Computed values

wurtzite GaN (P63mc), Rh on Ga's site, charge -1, spin 3/2, about C3v symmetry, nucleus: Ga with 4 N at 1.95 Å, 5.19 Å from the atom with the most spin by hybrid DFT (HSE06) => ⁶⁹Ga quadrupole coupling constant -0.43 MHz, Voronoi atomic spin population ρ 0.002 electrons, s-projected spin magnetization within the atom's PAW sphere 0.001 electrons, l = 1 component of the spin population in the atom's PAW sphere 0.002 electrons
bare Ge(100), with buckled dimers (p(2×2)), N atom (in C6H18N3Zr; bonded to 2 C and Zr; one of 2 alike) of the adsorbed product of the step Zr(NMe2)4 → Zr(NMe2)3* + NMe2*, coverage 0.78 per nm² by HSE06 ΔSCF on r²SCAN+rVV10 geometries (remark: not checked against measurements; the product may have lower forms) => change in N 1s binding energy from that of N bonded to 2 C and Zr in tetrakis(dimethylamino)zirconium vapour 0.24 eV
[VO₂F(OH)]⁻ + H₂O + H⁺ + e⁻ ⇌ [VOF(OH)₂(H₂O)]⁻ couple in water by r²SCAN-D4/SMD//B3LYP-D4 with no outer waters (remark: the same calculation in ωB97M-V/SMD missed its lab check; the method's mean absolute error on like measurements is 0.26 V) => standard electrode potential vs SHE -0.22 V
α-cristobalite SiO2(101) with 4.9 single silanols per nm², etch step (*O)3SiF + HF(g) + NH3(g) → (*O)2SiF2 + *OH + NH3(g) (HF breaking the Si-O back bond, with NH3 as the proton's relay), 1.63 nm² cell by rev-vdW-DF2//r²SCAN+rVV10 (remark: not checked against measurements) => reaction energy from the separated reactants to the separated products 0.20 eV, most favorable ΔE_r among the sites examined, with reactants and products both at infinite separation -0.36 eV, reaction energy from the separated reactants to the adsorbed products, before desorption -0.41 eV
non-crystalline InGaZnO₄ formed by cooling at 3 kelvin per picosecond, O atom (bonded to 2 In, 1 Ga and 1 Zn; 3.96 Å from the defect) at interstitial H (charge -1; as a hydroxyl; nearest metals Zn at 2.5 Å, In at 2.6 Å, In at 2.7 Å, In at 2.7 Å and In at 2.7 Å) by LAK on r²SCAN geometries (remark: such values missed their lab check; a learned potential made the glass; metals trap two of the electrons, and in HSE06 such forms are almost never as stable as charge +1; includes a lasting rearrangement of the glass) => nuclear quadrupole coupling constant C_Q of ¹⁷O 2.01 MHz
TaB₂ (P6/mmm), Clᵢ diffusion by DFT (r2SCAN) (remark: not checked against measurements; the real crystal is probably full of vacancies, unlike this ideal one; the small cell strains the interstitial, raising its energy; the small cell strains the saddle, raising its energy) => classical energy barrier to three-dimensional migration (no ZPE) 1.03 eV, E_m (3D diffusion, with ZPE) 1.01 eV
β-Si3N4 (P63/m), vanadium (V, which isn't a vacancy) on Si's site, charge 0, spin 1/2, about Cs symmetry, nucleus: Si with 4 N at 1.72 to 1.74 Å, 3.05 Å from the atom with the most spin, mean of 2 alike by hybrid DFT (HSE06) (remark: the isotropic part lacks core polarization) => isotropic ²⁹Si hyperfine parameter A_iso -20.0 MHz, ²⁹Si anisotropic HFCC A_aniso (A∥ = A_iso + 2A_aniso) -1.17 MHz
distorted form of the adsorbate-free c-TaN(100) surface, Si atom (bonded to H and 3 N, and to N of the surface) of intact adsorbed SiH(NMe2)3, surface concentration Γ = 0.65 nm⁻² by RPBE ΔSCF on r²SCAN+rVV10 geometries (remark: its lab check passed, but had no case like this; the thin slab distorts; the surface is metastable, as it has a lower form; the slab is probably too thin, so it may be 0.4 eV off) => Si 2p3/2 core-level binding energy (CLBE, Fermi-level reference, aligned to one measured peak) 101.83 eV
amorphous Ga-Zn oxide (Ga:Zn = 1:1), O atom (bonded to 2 Ga and 1 Zn; 2.87 Å from the defect) at interstitial H (charge -1; as H on metal; nearest metals Zn at 1.6 Å, Ga at 2.1 Å, Ga at 2.4 Å, Zn at 3.0 Å and Zn at 3.1 Å) by LAK on r²SCAN geometries (remark: such values missed their lab check; a learned potential made the glass; usually not the lowest form at this charge) => nuclear quadrupole coupling constant C_Q of ¹⁷O 4.24 MHz
Si(100)-(2×1), with one Br on each dimer atom, one impact of a neutral 5 eV Cl atom, incident along the normal, aimed at a point 0.1 Å from the highest Si atom, on a line that passes 0.77 Å from Br 2.1 Å above the top and 0.10 Å from Si at the top, slab at 0 K, at the moment of the greatest force on the projectile by RPBE on r²SCAN geometries (remark: not checked against measurements; one trajectory, not a mean) => potential energy U, with U = 0 for the slab at rest and the projectile infinitely far away 3.08 eV
gaseous Te(NH2)(NHtBu), name: amido(tert-butylamido)tellurium by r²SCAN-D4//ωB97X-D3(BJ) (remark: not checked against measurements) => vertical ionisation energy (VIE) 7.82 eV, adiabatic electron affinity (AEA) 0.50 eV, VDE (anion) 1.51 eV
HfO₂ (Pca2₁), O-O pair (Oᵢ–Oᵢ), charge +1, spin 1/2, about C1 symmetry, nucleus: O with 1 O at 1.32 Å and 2 Hf at 2.15 to 2.18 Å, part of the defect and with the most spin by PBEsol on HSE06 geometries (remark: this charge is never the stable one; the electron may be partly the host's own) => a_iso(¹⁷O) -19.9 MHz, ¹⁷O dipolar hyperfine coupling T (A∥ = a_iso + 2T) -71.3 MHz, Voronoi atomic spin population ρ 0.401 electrons
loss of one H atom from adsorbed Mo(CH₂CHCHCH₂)₃ to the Mo(110) surface, leaving Mo(CH₂CHCHCH₂)₂(CH₂CHCCH₂)* and H*, at a hydrogen precoverage of 11.4 atoms per nm², surface cell area 1.75 nm² by optB88-vdW//rev-vdW-DF2 (remark: the same calculation in rev-vdW-DF2 missed its lab check on clean surfaces' barriers) => E_a from the adsorbed reactant 0.61 eV, E_a,app (from the gas-phase reactant) -2.10 eV
gaseous Ti(NMe2)3(O2CH), name: tris(dimethylamido)(formato)titanium by B2GP-PLYP-D3(BJ)//ωB97X-D3(BJ) (remark: not checked against measurements) => vertical ionisation energy (VIE) 7.75 eV, adiabatic ionization energy 6.90 eV, adiabatic electron affinity (AEA) 0.50 eV, VDE (anion) 0.94 eV
polar orthorhombic (Pca21) HfO2 with Sc on 12.5% of the cation sites and compensating vacancies on 3.12% of the O sites, clamped to the polar phase's (001) plane at 0% biaxial strain, in its own lowest orientation, one quasi-random Hf28Sc4O62 cell by DFT (PBEsol) (remark: not checked against measurements) => minimum pseudocubic lattice parameter 5.027 angstrom, intermediate pseudocubic lattice parameter 5.053 angstrom, longest pseudocubic lattice constant 5.202 angstrom
single Mo adatom at an A step (with a square microfacet) of Ti(0001) by RPBE (remark: the same calculation in r2SCAN+rVV10 missed its lab check on metal adatoms; the adatom is metastable, as it's lower once it enters or rearranges the surface) => adsorption energy at the step foot, relative to the free atom (negative = bound) -5.041 eV
a-Zn₂SiO₄, reaction Zn-O + H2 → Zn-H + H-O of one molecule with one Zn-O bond, single typical site, bond length 2.07 Å, first shell of target Zn: 5 O, of leaving O: 1 Si and 3 Zn, angles to the bond at O: 96°, 117°, 121° by PBE0-D3(BJ) on r²SCAN+rVV10 geometries (remark: not checked against measurements; a learned potential made the glass; the search is unsure in glasses with a metal) => insertion energy of the intact molecule from the gas phase to a site beside the bond in the empty glass 0.76 eV
reaction in which OH⁻ cleaves the Hf–N bond of Hf(OH)₃-NHHf(OH)₃, a model fragment of an oxidised hafnium nitride surface, in an aqueous medium, 3 more waters included explicitly, 1 mol dm⁻³ etchant, proceeds by hydrolysis by ωB97M-V/SMD//B3LYP-D4 (remark: this method missed its lab check; the metal has fewer neighbors than in many solids, so may react far more easily than its film; the metal may hold too few waters; ωB97M-V's barriers on metals are below measured ones; forms with a further bridge, which can be much lower, were left out) => gas-phase electronic component of the free-energy barrier at 25 °C 65.8 kJ mol⁻¹, implicit-solvent correction to the activation free energy at 25 °C -8.2 kJ mol⁻¹, zero-point vibrational energy (ZPVE) contribution to the Gibbs energy of activation at 25 °C 1.3 kJ mol⁻¹, ΔH‡_thermal (25 °C, excl. ZPE) -2.6 kJ mol⁻¹, -TΔS term in the Gibbs free energy barrier at 25 °C 3.9 kJ mol⁻¹
α-Al₂O₃ (R3̄c), Y-O pair (Y_Al–Oᵢ), charge -1, spin 1/2, about C1 symmetry, nucleus: O with 2 Al at 1.85 Å, 1 O at 1.86 Å and 1 Y at 2.18 Å, part of the defect, 1.86 Å from the atom with the most spin by r²SCAN on HSE06 geometries (remark: this charge is never the stable one) => nuclear quadrupole coupling constant of ¹⁷O -5.51 MHz, Voronoi atomic spin population ρ 0.425 electrons
bare Pt(111) substrate, ordered monolayer of the sulfonic acid C6H6O3S (R-SO3H → RSO3* + ½ H2, R = phenyl), grafting density 3.75 molecules/nm², 1 per simulation cell by BEEF-vdW on rev-vdW-DF2 geometries (remark: not checked against measurements) => bare-substrate work function 5.93 eV
B(CH₃)₃ + NH₂ → B(CH₂)(CH₃)₂ + NH₃ (abstraction, gas phase) by transition-state theory with Eckart tunneling on ωB97M-V//ωB97X-D3(BJ) => log10(k_∞/cm³ molecule⁻¹ s⁻¹) at 100 °C -15.9, log10(k_∞/cm³ molecule⁻¹ s⁻¹) at 200 °C -15.3, log10(k_∞/cm³ molecule⁻¹ s⁻¹) at 300 °C -14.9, log10(k_∞/cm³ molecule⁻¹ s⁻¹) at 400 °C -14.5
an isolated pair of neutral Ta and Pb atoms, lowest electronic state found, relative to the separate atoms by scalar-relativistic r²SCAN (remark: not checked against measurements) => two-body interaction energy at 0.45 Å separation 7882.0 eV, two-body interaction energy at 0.5 Å separation 5494.9 eV, two-body interaction energy at 0.6 Å separation 2824.4 eV, two-body interaction energy at 0.7 Å separation 1569.2 eV, two-body interaction energy at 0.8 Å separation 912.0 eV, two-body interaction energy at 0.9 Å separation 549.8 eV
splitting of surface-bound H₂O into surface-bound OH and H on the ruthenium (0001) surface already carrying 1.9 cyclopentadienyl ligands per square nanometer, surface cell area 1.59 nm² by RPBE//rev-vdW-DF2 (remark: any barrier to entering the layer is left out) => E_a,app (from the gas-phase reactant) 0.74 eV
cubic (zinc-blende) ZnS(110) with a 1:1 H₂S:top-layer Zn ratio, one third of the H₂S split to SH + H, surface Zn atom (bonded to 3 S, and to Cl of the adsorbate; 2.0 Å below the adsorbate-free surface's top heavy atom) beside reacted HCl (split into Cl (on Zn) and H (on S)), surface concentration Γ = 0.82 nm⁻² by r²SCAN on r²SCAN+rVV10 geometries (remark: the surface is metastable, as it has a lower form; other products may be lower) => Bader charge on Zn in the ground state 0.99 e, atoms-in-molecules (AIM) charge on Zn with the core vacancy present and its charge counted 1.49 e